Computed values

At the r²SCAN level, Mg2S4SeZn3 (space group Imm2, No. 44) shows a formation energy of -1.21 eV/atom.
At the r²SCAN level, Sb2OSeS (space group P1) shows a lowest optical phonon at the zone centre (negative if imaginary) of 33.85 cm⁻¹.
At the r2SCAN+rVV10 level, fluorite-type CoSi2 (space group Fm-3m) (+2.25% shear strain between [110] and [001]) shows a density of states within about 0.2 eV of the Fermi level of 0.325 states/eV per atom, a mean Fermi velocity of 7.755 10⁵ m/s, an energy relative to the unstrained cell of 2.081 meV/atom and a shear stress of 2.407 GPa.
At the PET-MAD-S 1.6 (machine-learned potential) level, Mg4Se3Te (space group Cm) shows a formation energy of -1.36 eV/atom.